DFT results

Crystal  Symmetry  System  Method  Remark  Result
GaN:Sr,Zr (8.33 and 8.33 cat%, respectively), layered hexagonal structure with the layers fixed flat  -  no applied stress, one SQS realization with cell contents Ga$_{40}$Sr$_{4}$Zr$_{4}$N$_{48}$  LDA  not checked against measurements  cell parameter a 3.396 angstrom; c-axis lattice parameter 4.690 angstrom
dehydrated amorphous SiO$_{2}$ with 1.4 free OH groups per nm² and strained, exposed Si atoms  -  reaction [C6H6N]* + Ru(tmm)(CO)3 → [C6H6N]Ru(tmm)(CO)2* + CO (Ru(tmm)(CO)3 = tricarbonyl(trimethylenemethane)ruthenium) at a full inhibitor layer of aniline (bound by aniline → C6H6N* + H*; 1.4 per nm²), less one molecule per cell,, simulation cell cross-section 1.45 nm²  optB88-vdW//r²SCAN+rVV10  not checked against measurements; one patch of a glass that a learned potential made; the separated products may be too high; the slab has a lower form  reaction energy from the separated reactants to the separated products 1.39 eV
β-Si3N4  P63/m  C on Si's site next to O on N's site, charge 0, spin 1/2, on the N site with 3 Si at a mean 1.73 Å, about Cs symmetry  DD-PBE0 on HSE06 geometries  -  total carbon spin population 0.64 electrons; total nitrogen spin population 0.24 electrons; total oxygen spin population 0.00 electrons; total silicon spin population 0.11 electrons
TiO$_{2}$ (anatase, 8 f.u.) with 1 of the Ti sites occupied by Ba and 1 of the O sites vacant  -  lowest-energy configuration found, relaxed at zero stress, space group Cm, ideal anatase axes a ≤ b, single domain, clamped, 0 K  LDA  the same calculation in r2SCAN+rVV10 missed its lab check; the anatase cell is probably only metastable; the anatase cell is partly reconstructed; functionals give different space groups; the cell is polar, so this may be a frozen ferroelectric's response  large-signal ε$_{r}$ (E ∥ a, ±1 MV/cm) 54.7; field-induced polarization along a at 1 MV/cm 4.75 μC cm⁻²; energy storage density at 1 MV/cm along the a axis 2.23 J/cm³
non-crystalline In–Ga–Zn oxide with [In]:[Ga]:[Zn] = 3:1:2  -  O atom (bonded to 2 In and 1 Ga; 3.78 Å from the defect) at interstitial H (charge -1; as H on metal; nearest metals In at 1.8 Å, Ga at 2.2 Å, Zn at 2.3 Å, In at 3.1 Å and In at 3.3 Å)  r²SCAN  not checked against measurements; a learned potential made the glass; usually not the lowest form at this charge; without the cell's charged background, about 0.2 eV higher per unit of positive charge; with the core hole its sign may differ  initial-state O 1s core-level binding energy shift relative to the O average in the defect-free film -0.44 eV; initial-state O 1s core-level binding energy shift relative to the same atom in the defect-free structure -0.15 eV
low-density a-InGaZnO$_{4}$ (ρ = 5.24 g/cm³)  -  In atom (neighbours O at 2.01, 2.08, 2.09 and 2.11 Å; nearest metal Zn at 3.02 Å; 3.68 Å from the defect) at interstitial H (charge 0; as H on metal; nearest metals Zn at 1.8 Å, Ga at 3.1 Å, Zn at 3.2 Å, In at 3.2 Å and In at 3.3 Å)  HSE06 on r²SCAN geometries  a learned potential made the glass; this method's Ga and In couplings were 30 to 70% too small in two measured radicals; the isotropic part lacks core polarization; this form is never the stable one in HSE06  ¹¹⁵In hyperfine tensor average (A$_{xx}$ + A$_{yy}$ + A$_{zz}$)/3 -7.9 MHz; principal hyperfine parameter A$_{ii}$ of ¹¹⁵In (smallest in magnitude) -7.1 MHz; middle eigenvalue of the In-115 hyperfine matrix (ordered by magnitude) -8.0 MHz; principal hyperfine parameter A$_{ii}$ of ¹¹⁵In (largest in magnitude) -8.5 MHz
gas-phase ion-pair formation e⁻ + Cu(dmap)2 → Cu(dmap)⁻ + dmap⁺ (rearranged) + e⁻  -  dmap: 1-dimethylamino-2-propoxo  PBE0-D3(BJ)//ωB97X-D3(BJ)  not checked against measurements  thermochemical threshold at 0 K 8.10 eV
parallel bilayer of BN in Ab Ab stacking  -  4 GPa out-of-plane compression, bottom-to-top site notation, anions capitalized  rev-vdW-DF2  not checked against measurements; sensitive to the choice of valence shells  energy (enthalpy) relative to Ab Bc stacking 60.91 meV per unit cell; interlayer distance between facing atomic planes 3.277 angstrom
amorphous In-Ga-Zn oxide (In:Ga:Zn = 2:1:2)  -  O atom (bonded to 2 In and 1 Zn; 3.57 Å from the defect) at an O vacancy holding one H (charge +1; as H on metal; the missing O was bonded to 3 In and 1 Zn; nearest metals Zn at 1.8 Å, In at 2.2 Å, In at 2.4 Å, In at 2.6 Å and In at 3.2 Å)  LAK on r²SCAN geometries  such values missed their lab check; a learned potential made the glass  C_Q (e²qQ/h) of ¹⁷O 5.03 MHz
reactant complex of the gas-phase reaction HfCp2Cl2 + Si(O)(OSiH3)2 → Hf(OSiCl(OSiH3)2)Cp2Cl  -  singlet; second reactant: a molecular model of a silanone, which is an Si=O; surface modeled: silica  PW6B95-D3(BJ)//ωB97X-D3(BJ)  not checked against measurements  298 K enthalpy referenced to the isolated reactants -81.1 kJ/mol
(10$\bar{1}$0) surface of AlN with one NH$_{2}$ group bonded to each outermost aluminum and one hydrogen atom to each outermost nitrogen  -  band of the symmetric N-H stretch of weakly hydrogen-bonded NH2 bonded to Al (one mode per cell) at the reacting site after the step N-H* + Hf(NMe2)4 → N-Hf(NMe2)3* + HNMe2, supercell cross-section 0.9 nm²  rev-vdW-DF2  the product may have lower forms  band position (harmonic approximation) 3379 cm^-1
Al(CH$_{3}$)F* → AlF* + CH$_{3}$* on Al/Rh-terminated RhAl(110)  -  -  r²SCAN+rVV10//rev-vdW-DF2  the same calculation in rev-vdW-DF2 missed its lab check  E$_{TS}$ − E$_{IS}$, with the adsorbed reactant as initial state 0.70 eV